Computed values

Formula	Space group	System	Method	Remark	Result
B₄PAsSb₂	Pmm2	-	DFT (LDA)	doubtful: the gap is so narrow that the bands may be inverted	mh* (harmonic average over directions) 0.247 m0
MgNi₂Ga	P4/mmm	fixed MgPd₂Ga cell	SCAN	-	magnetization M 0.10 Bohr magnetons per atom
Ta4As3P5	P1	-	DFT-PBEsol	-	aggregate shear-wave velocity VS 3.496 km/s; Debye temperature derived from elastic moduli 453.4 K
MnCoGa	I4mm	-	DFT-HSE06	-	calculated Eg 0.00 eV